crystal	space group	case	method	result
Ni4Y2MgSi3	P-4m2	+1.5% biaxial strain parallel to (110)	SevenNet-l3i5 (machine-learned potential)	energy relative to the unstrained cell 3.722 meV/atom; mean in-plane stress, positive in tension 2.558 GPa
SnCdPb2Te4	Imma	Imma configuration, 46% heteroatomic pairs	PBEsol	formation energy -0.32 eV per atom